Calculated properties

crystal  symmetry  system  method  remark  result
N2 Ti1 V1  R-3m, no. 166  1 + 1 superlattice  v2-sregTM  -  DOS within ~0.4 eV of E_F 0.579 states/eV per atom
rhombohedral perovskite KNbO3  -  -  PBEsol  doubtful  harmonic average of the effective mass of holes over crystal directions 1.671 m₀
Ga2 K2 O2 S1 Te1  Pmm2, no. 25  3 + 3 superlattice  r²SCAN  doubtful: the k-mesh, or the interpolation on it, may be too coarse  DOS within ~0.4 eV of E_F 0.146 states/eV per atom
As1 La1 Ru2 Si1  I4mm, no. 107  -  PBEsol  -  formation enthalpy -0.88 eV per atom